{"compound": "Ge-doped antipolar orthorhombic Pbca ZrO2 with 6.25% of the cation sites occupied by Ge", "system": "clamped to the polar phase's (001) plane at -3% biaxial strain, in its own lowest orientation, one quasi-random Zr30Ge2O64 cell", "method": "DFT (r2SCAN)", "remark": "not checked against measurements", "energy relative to the polar Pca21 film [meV per formula unit]": -33.5}
{"compound": "the second transition state in the aqueous cleavage of the Si-Ge bond of SiH2(GeH3)-GeH3 (a cluster model of SiGe) by water (helped by F⁻)", "system": "3 further explicit waters, etchant at 1 mol/L, direct path with no adduct; at this point: H transfer", "method": "B3LYP-D4/C-PCM", "Si-Ge distance (bond to the leaving group) [Å]": 4.138, "magnitude of the imaginary frequency [cm-1]": 1336}